Simulation summary

ZrNbSn (I4/mmm) was studied in r2SCAN meta-GGA, where its magnetization M equals 0.00 μ_B/atom.
Within r2SCAN meta-GGA, silicon arsenide (P6_3/mmc) is found to have a magnetization M of 0.00 μ_B/atom.
Cu7Ge (Fm-3m) was studied in DFT (PBEsol), where its magnetization M equals 0.00 μ_B/atom.
wurtzite-stannite Cu2CdGeS4 (Pmn21) was studied in HSE06 hybrid DFT, where its magnetization M equals 0.00 μ_B/atom.